Compound; System; Functional; Remark; O K-edge XANES peak height (absolute cross section, peak 1 of 3) [Mb]; Oxygen K-edge photoabsorption cross section at peak 2 of 3 [Mb]; Maximum cross-section of the 3rd of 3 peaks in the O K-edge absorption spectrum [Mb]
non-crystalline InGaZnO4 formed by cooling at 3 kelvin per picosecond; "O atom (neighbours Zn at 1.99 Å (which has 4 O), Zn at 2.00 Å (4 O), Ga at 2.06 Å (5 O), In at 2.25 Å (5 O); 2.3 Å from the defect) at an O vacancy (charge +2; the missing O was bonded to 1 In, 1 Ga and 2 Zn; nearest metals Zn at 1.8 Å, Zn at 1.8 Å, Ga at 2.7 Å, In at 3.0 Å and Zn at 3.0 Å), broadening of 1 eV, energy axis shifted so the ZnO peak matches experiment"; LAK with a full core hole on r²SCAN geometries; "not checked against measurements; a learned potential made the glass; includes a lasting rearrangement of the glass"; 1.08; 0.96; 0.50